When the reaction imidazole → N2C3H3* + H* (by N-H scission) on bare (0001) face of ruthenium (surface cell area 1.01 nm²) is calculated with r²SCAN+rVV10, the Bader charge of the reacting H atom at the transition state is 0.13 e. We ran r²SCAN+rVV10 on the reaction O-H* + HfCp(OMe)3 → O-Hf(C5H5)(OMe)2* + MeOH (HfCp(OMe)3 = (cyclopentadienyl)trimethoxohafnium) at a full inhibitor layer of (dimethylamino)trimethylsilane (bound by SiMe3(NMe2) + H* → SiC3H9* + C2H7N; 2.5 per nm²), less one molecule per cell, on a-HfO2 with a surface OH coverage of 6.7 per nm² (surface cell area 1.19 nm²) (remark: one patch of a glass that a learned potential made) and found that its Bader charge of the reacting H atom at the transition state is 0.63 e and its Bader charge of the reacting Hf atom at the transition state is 2.54 e. When the reaction Mo(PhEt)2 → MoC8H10(H)* + C8H10* (addition of the surface's O-H to its PhEt ligand and its Mo, with what it took from the surface in brackets, in which further bonds part too; Mo(PhEt)2 = bis(ethylbenzene)molybdenum) on O-terminated TiN(111) with 1 ML O on the sites of the next N layer and H on 1/3 of the O atoms (surface cell area 1.62 nm²) is calculated with r²SCAN+rVV10, the Bader charge of the reacting H atom at the transition state is 0.44 e, the Bader charge of the reacting Mo atom at the transition state is 1.21 e and the Bader charge of the reacting C atom at the transition state is -0.22 e. We ran r²SCAN+rVV10 on the reaction O-H* + Ni(dmap)2 → O-Ni(dmap)* + Hdmap (Ni(dmap)2 = bis(1-dimethylamino-2-propoxo)nickel) on a-SiO2 with a surface OH coverage of 4.1 per nm² (surface cell area 1.45 nm²) (remark: a structure isn't fully relaxed; an unconfirmed saddle; its electronic state is in doubt; one patch of a glass that a learned potential made; the slab has a lower form) and found that its Bader charge of the reacting H atom at the transition state is 0.66 e, its Bader charge of the reacting Ni atom at the transition state is 1.05 e and its Bader charge of the reacting N atom at the transition state is -1.05 e. When the reaction [C6H5N]H* + SiH2(NEt2)2 → [C6H5N]SiH2(NEt2)* + HNEt2 (SiH2(NEt2)2 = bis(diethylamino)silane) at a full inhibitor layer of aniline (bound by aniline → C6H6N* + ½ H2; 2.7 per nm²) on bare (110) face of tungsten (surface cell area 1.48 nm²) is calculated with r²SCAN+rVV10 (remark: an unconfirmed saddle), the Bader charge of the reacting H atom at the transition state is 0.46 e and the Bader charge of the reacting Si atom at the transition state is 2.98 e. When the reaction [C8H17O3P]H* + HfCp(NMe2)3 → [C8H17O3P]Hf(C5H5)(NMe2)2* + HNMe2 (HfCp(NMe2)3 = (cyclopentadienyl)tris(dimethylamido)hafnium) at a full inhibitor layer of octylphosphonic acid (bound by OctPO3H2 + NH2* → PC8H18O3* + NH3; 4.3 per nm²), less one molecule per cell, on amorphous Si3N4 surface with 4.3 NH2 nm⁻² and 4.3 NH nm⁻² (surface cell area 1.16 nm²) is calculated with r²SCAN+rVV10 (remark: one patch of a glass that a learned potential made; the reference layer relaxed to a lower form; the slab has a lower form), the Bader charge of the reacting H atom at the transition state is 0.65 e, the Bader charge of the reacting O atom at the transition state is -1.44 e, the Bader charge of the reacting Hf atom at the transition state is 2.43 e and the Bader charge of the reacting N atom at the transition state is -1.25 e. When the reaction C2H5O* + H2O → EtOH + OH* at a full inhibitor layer of ethanol (bound by EtOH + OH* → C2H5O* + H2O; 3.4 per nm²) on amorphous MoO3 with 4.1 OH per nm² (a model of molybdenum's native oxide) (1.46 nm² cell) is calculated with r²SCAN+rVV10 (remark: one patch of a glass that a learned potential made), the Bader charge of the reacting H atom at the transition state is 0.65 e. When the reaction O-H* + MoF6 → O-MoF5* + HF (with that O pulled off the surface in the product's settled form) on a-InGaZnO4 with a surface OH coverage of 6.9 per nm² (surface cell area 1.16 nm²) is calculated with r²SCAN+rVV10 (remark: one patch of a glass that a learned potential made; other bonds change too; the slab has a lower form), the Bader charge of the reacting H atom at the transition state is 0.70 e, the Bader charge of the reacting Mo atom at the transition state is 3.09 e and the Bader charge of the reacting F atom at the transition state is -0.78 e. We ran r²SCAN+rVV10 on the reaction [C4H9O3P]H* + MoO2Cl2 → [C4H9O3P]MoOCl2(OH)* at a full inhibitor layer of butylphosphonic acid (bound by BuPO3H2 → PC4H10O3* + H*; 2.8 per nm²) on w-CoO(0001) with a bridging OH density of 5.7 × 10¹⁴ cm⁻² (Co native oxide model) (surface cell area 1.40 nm²) and found that its Bader charge of the reacting H atom at the transition state is 0.64 e and its Bader charge of the reacting Mo atom at the transition state is 2.53 e. When the reaction O-H* + Zr(NMe2)4 → O-Zr(NMe2)3* + HNMe2 (Zr(NMe2)4 = tetrakis(dimethylamido)zirconium) at a full inhibitor layer of aniline (bound by aniline + OH* → C6H6N* + H2O; 2.3 per nm²), less one molecule per cell, on hydroxylated ZrO2(-111) in the monoclinic phase, with 4.5 bridging OH/nm² (surface cell area 1.33 nm²) is calculated with r²SCAN+rVV10 (remark: other bonds change too), the Bader charge of the reacting H atom at the transition state is 0.55 e, the Bader charge of the reacting Zr atom at the transition state is 2.55 e and the Bader charge of the reacting N atom at the transition state is -1.24 e. When the reaction O-H* + Zr(NMe2)4 → O-Zr(NMe2)3* + HNMe2 (Zr(NMe2)4 = tetrakis(dimethylamido)zirconium) on native-oxide model for ruthenium consisting of a disordered RuO2 layer on Ru(0001) with 3.8 OH per square nanometre (surface cell area 1.57 nm²) is calculated with r²SCAN+rVV10 (remark: one patch of a glass that a learned potential made), the Bader charge of the reacting H atom at the transition state is 0.56 e, the Bader charge of the reacting Zr atom at the transition state is 2.39 e and the Bader charge of the reacting N atom at the transition state is -1.21 e. When the reaction O-H* + MoO2(acac)2 → O-MoO2(acac)* + Hacac (MoO2(acac)2 = bis(acetylacetonato)dioxomolybdenum) at a full inhibitor layer of acetic acid (bound by AcOH + OH* → C2H3O2* + H2O; 5.4 per nm²), less one molecule per cell, on a-Al2O3 with a surface OH coverage of 7.2 per nm² (surface cell area 1.11 nm²) is calculated with r²SCAN+rVV10 (remark: one patch of a glass that a learned potential made; the inhibitors move aside, over an unknown barrier; the reference layer relaxed to a lower form; the slab has a lower form), the Bader charge of the reacting H atom at the transition state is 0.65 e and the Bader charge of the reacting Mo atom at the transition state is 2.70 e.